Calculations on Y2Pt3AuGe4 in #115 with r2SCAN meta-GGA yield a width of hyperbolic range of 0.00 eV and a mean interband ε2 from 800 to 2500 nm of 24.
Calculations on LaMg9Pd2 in #141 with r2SCAN meta-GGA yield an energy of formation of -0.31 eV per atom.
Calculations on V8W in #139 with r2SCAN meta-GGA yield a nearest neighbours (V–V) of 2.57 Å and a nearest neighbours (V–W) of 2.63 Å.
Calculations on K9Sm3Si12O32F2 in #2 with r2SCAN meta-GGA (remark: 4f levels left out) yield a gap slope with pressure of 53.9 meV/GPa, a calculated gap slope with log volume of -2.96 eV, a calculated least direct gap slope with log volume of -2.94 eV and a hydrostatic bulk modulus of 54.9 GPa.
With r2SCAN meta-GGA, we obtain for Hf4Fe2Ga5 in #10 an electrons per atom (filled shells, Ga 4p) of 2.2 and a band centre from the Fermi level (filled shells, Ga 4p) of -3.10 eV.
With r²SCAN+rVV10, we obtain for C24H20O4PRe in #82 an electron mass (in the ab plane) of 29 m_e and an electron mass (along c) of 3.0 m_e.
Calculations on ZrV8W3 in #156 with r2SCAN meta-GGA yield a permittivity at 633 nm (ε1) of 4.5 and a permittivity at 633 nm (ε2) of 37.
With r2SCAN meta-GGA, we obtain for Cs2MgFe(CN)6 in #225 a mean Bader basin volume (Cs) of 39.5 Å³, a mean Bader basin volume (Mg) of 4.8 Å³, a mean Bader basin volume (Fe) of 7.8 Å³, a mean Bader basin volume (C) of 10.2 Å³ and a mean Bader basin volume (N) of 21.0 Å³.
With r2SCAN meta-GGA, we obtain for Sc4B3C4 in #65 an energy of formation of -0.68 eV per atom.
Calculations on Co2Ni in I41/amd with r2SCAN meta-GGA yield a volume of 10.7 Å³ per atom.
Calculations on Mg2Rh6C in #225 with r2SCAN meta-GGA yield a field gradient Vzz (Mg) of 0.00 ×10²¹ V/m², a field gradient Vzz (Rh) of -3.77 ×10²¹ V/m², a field gradient's asymmetry (Rh) of 0.00 and a field gradient Vzz (C) of 0.00 ×10²¹ V/m².
Calculations on Rb2Pm2PaSe6 in C2/m with HSE06 hybrid DFT (remark: 4f levels left out) yield a calculated band gap of 2.05 eV.
With r2SCAN meta-GGA, we obtain for Ru2CrSn in #225 a log moment slope with log volume of 1.10 and a hydrostatic bulk modulus of 219 GPa.
With r2SCAN meta-GGA, we obtain for CaAu2In in #194 an elastic constant (C11) of 126 GPa, an elastic constant (C12) of 70.8 GPa, an elastic constant (C13) of 48.7 GPa, an elastic constant (C33) of 111 GPa and an elastic constant (C44) of 30.0 GPa.
With r²SCAN+rVV10, we obtain for C13H17BrO3 in #4 (remark: elastically unstable) an elastic constant (C11) of 10.1 GPa, an elastic constant (C12) of 7.7 GPa, an elastic constant (C13) of 12.0 GPa, an elastic constant (C22) of 17.1 GPa, an elastic constant (C23) of 10.4 GPa and an elastic constant (C33) of 19.9 GPa.
Calculations on Li2LaNpF8 in #82 with r²SCAN+U yield a net moment of 0.33 μB per atom.
Calculations on Gd3In5O12 in Ia-3d with r2SCAN meta-GGA yield a field gradient Vzz (Gd) of -6.47 ×10²¹ V/m², a field gradient's asymmetry (Gd) of 0.89, a quadrupole coupling size (Gd) of 199 MHz, a highest NQR line (Gd) of 112 MHz, a field gradient Vzz (O) of 4.74 ×10²¹ V/m² and a field gradient's asymmetry (O) of 0.69.
Calculations on Hf3Ni2Ge3 in #63 with r2SCAN meta-GGA yield an energy of formation of -0.74 eV per atom.
Calculations on Ba2LaAg2TaO8 in #123 with r2SCAN meta-GGA yield a states at Fermi level with spin-orbit coupling of 0.11 per eV per atom.
With r2SCAN meta-GGA, we obtain for GdSn3 in Pm-3m a bulk modulus of 62 GPa.
Calculations on TbCrB4 in Pbam with r2SCAN meta-GGA yield a states at the Fermi level of 0.043 per eV per atom.
Calculations on Ga(SO4)(OH) in #15 with r2SCAN meta-GGA yield an electron mass (at 14° from the normal to the bc plane) of 0.41 m_e, an electron mass (at 14° from c) of 0.46 m_e and an electron mass (along b) of 0.59 m_e.
With r²SCAN+rVV10, we obtain for Cu(IO3)2·2H2O in P21/c a mean electron mass of 24.00 electron masses.
With r2SCAN meta-GGA, we obtain for Ag5Al3 in #42 a unscreened plasma energy of free electrons of 7.09 eV, a least unscreened plasma energy over polarisations of 6.61 eV, a lowest plasmon of 9.34 eV, a plasmonic quality −ε1/ε2 at 633 nm of 1.1, a sunlight absorbed by an opaque piece of 22 % and a daylight through a 10 nm film of 23 %.
Calculations on Pt2SbSe3 in #164 with r2SCAN meta-GGA yield a states at the Fermi level of 0.31 per eV per atom.
Calculations on AgBr5 in #11 with r²SCAN+rVV10 yield an electron mass within layers of 1.3 m_e, an electron density of states mass of 2.7 m_e, an effective density of conduction states at 300 K of 1.1e+20 per cm³, a distance to the next conduction band of 0.00 eV, a hole mass of 1.4 m_e and a hole mass within layers of 0.99 m_e.
With r²SCAN+rVV10, we obtain for La2SeS in R-3m a mean Bader basin volume (La) of 23.1 Å³, a mean Bader basin volume (Se) of 32.7 Å³ and a mean Bader basin volume (S) of 27.9 Å³.
Calculations on Cs2InBi2 in #12 with r²SCAN+rVV10 yield a permittivity at 633 nm (ε1) of 7.4 and a permittivity at 633 nm (ε2) of 9.5.
With r²SCAN+U shifted to the HSE06 gap, we obtain for CrAsO4 in #63 a refractive index at 589 nm (along a) of 1.92, a refractive index at 589 nm (along b) of 2.00 and a refractive index at 589 nm (along c) of 2.00.
With r2SCAN meta-GGA, we obtain for Y3CuSi3 in #12 a states at the Fermi level of 0.30 per eV per atom.
Calculations on PuAmO3 in Pnma with r²SCAN+U yield an energy of formation of -3.32 eV per atom.
Calculations on RbK2Tl3Br6 in C2/m with r²SCAN+rVV10 yield an electrons per atom (filled shells, Tl 6p) of 0.8, an electrons per atom (filled shells, Br 4p) of 5.6 and a band centre from the valence band top (filled shells, Br 4p) of -1.32 eV.